Simulation summary

compound & case & theory & remark & Bader charge of the reacting P atom at the transition state [e] & Bader charge of the reacting Cl atom at the transition state [e] \\
\hline
amorphous SiO$_{2}$ with a surface OH concentration of 4.1 per nm² & reaction O-H* + O-POCl2* → (O)2POCl* + HCl (later ligand exchange; following O-H* + POCl3 → O-POCl2* + HCl; the grafted P is bonded to one O of the surface), 1.45 nm² supercell & r²SCAN+rVV10 & one patch of a glass that a learned potential made & 3.29 & -0.54 \\